First-principles data

* Rh growth on Rh(111) by thermal ALD with alternating pulses of Rh(C₂H₄)₂(acac) and N₂H₄, doses: 10 Pa for 2 s then 100 Pa for 10 s, with 5 s purges, acac: acetylacetonate: a mean-field microkinetic model on rev-vdW-DF2 (worse than guessing on published processes) (remark: this model missed its lab check; the model has no sink for the precursor's carbon, so any that stays limits growth; the precursor may go on decomposing, so the real window may end far lower; the film may be impure) ALD window lower temperature limit, 50–400 °C scan 225 °C